Calculated properties

| Crystal | System | Theory | Remark | Closest O···Mo contact, O of the molecule to Mo of the surface [angstrom] | Largest O-H bond stretch on adsorption [%] | sum of the Bader net atomic charges over the adsorbed molecule [e] |
|---|---|---|---|---|---|---|
| clean Mo(110) surface | H2O adsorbed on a full inhibitor layer of (dimethylamino)trimethylsilane (bound by SiMe3(NMe2) → SiC5H14N* + ½ H2; 2.0 per nm²), 1.54 nm² cell | r2SCAN+rVV10 | includes a rearrangement of the surface | 2.45 | 3 | -0.11 |